Computed values

At the ωB97X-D3(BJ) level, the transition state of the gas-phase protolysis W(CH3)6 + HBr → W(CH3)5Br + CH4 (singlet path) shows a W-C distance (breaking bond) of 2.29 Å, a W-C Mayer bond order (breaking bond) of 0.88, a H-Br distance (breaking bond) of 1.50 Å, a H-Br Mayer bond order (breaking bond) of 0.75, a W-Br distance (forming bond) of 3.08 Å and a W-Br Mayer bond order (forming bond) of 0.35.